{"formula": "SrMg₂As₂", "sg": "#164", "xc": "B3LYP", "theoretical smallest direct gap [eV]": 2.681}
{"formula": "YScAg2", "sg": "Fm-3m", "xc": "LDA", "formation energy [eV/atom]": -0.33}
{"formula": "Ni4AgSb", "sg": "C2/m", "xc": "PBEsol", "remark": "without LO-TO splitting", "highest zone-center phonon [cm-1]": 253}
{"formula": "HfZrTiS₆", "sg": "#8", "xc": "rev-vdW-DF2", "remark": "doubtful", "electron effective mass [m_e]": 0.72}
{"formula": "Fr₂K₂OBr₂", "sg": "#139", "xc": "HSE06", "formation energy [eV/atom]": -1.52}
{"formula": "ordered Cd₀.₂Hg₀.₂Zn₀.₆S₀.₆Te₀.₄", "sg": "#8", "xc": "r²SCAN", "formation energy [eV/atom]": -0.63}
{"formula": "K₂NaH₂F", "sg": "#8", "case": "+2.4% biaxial strain in the (001) plane", "xc": "r²SCAN", "lowest optical phonon at the zone centre (negative if imaginary) [cm⁻¹]": -142.3, "mean electronic relative permittivity": 2.407, "long-wavelength refractive index (mean over directions)": 1.552}
{"formula": "ordered CsSr₀.₅Ca₀.₅Cl₃", "sg": "#225", "xc": "PET-MAD-S 1.6+D3(BJ) (machine-learned potential)", "shear modulus (Hill average) [GPa]": 13.14, "Young's modulus (Hill average) [GPa]": 33.68, "elastic constant C11 [GPa]": 59.77, "elastic constant C12 [GPa]": 8.74, "elastic constant C44 [GPa]": 8.14, "Poisson's ratio (Hill average)": 0.282}
{"formula": "Y₃LiAl₃Ge₂", "sg": "#189", "xc": "r²SCAN", "resistivity at 300 K [μΩ cm]": 34.4}
{"formula": "CsCdTlF₄", "sg": "#107", "xc": "HSE06", "lowest optical phonon at the zone centre (negative if imaginary) [cm⁻¹]": -50.96}
{"formula": "Sr₃AlO", "sg": "#221", "xc": "SevenNet-0 (machine-learned potential)", "volume [Å³/atom]": 28.0}
{"formula": "MgNi", "sg": "#123", "xc": "HSE03", "theoretical band gap [eV]": 0.00}